B-for-Si substitution at the (112)[1-10] symmetric tilt grain boundary in MoSi2 with the C11b structure (on the Si site under the strongest compression, 1 solute/0.82 nm²) was studied in r²SCAN (remark: not checked against measurements), where its solute segregation energy, referenced to a substitutional site in bulk MoSi2 (negative values favour segregation) equals -0.34 eV.